Calculated properties

Ru(0001), with a quarter layer of O in hcp hollows (2×2), reacted SiI4 (split into ISi (on O and Ru) and 3 × I (on Ru)), coverage 0.99 per nm² | r²SCAN on r²SCAN+rVV10 geometries (remark: other products may be lower) | Φ (with adsorbate): 4.86 eV